DFT results

Task: estimate the PBEsol result for the (110) surface of InAlBi2 (I-42d, No. 122) (9.3 Å film).
Answer: ionization energy 4.3 eV

Q: What does r²SCAN give for the (010) surface of CsK2Br3 (Immm, No. 71) (3.4 Å film)?
A: The ionization energy is 6.0 eV.

Q: What does HSE12s give for the (100) surface of Ca2ZnO3 (Cmc21, No. 36) (11.2 Å film)?
A: The ionization energy is 4.4 eV.

Task: estimate the HSE06+D3(BJ) result for a nanosheet of 2H-VSe2 (P63/mmc, No. 194) (1 layer).
Answer: ionization energy 6.3 eV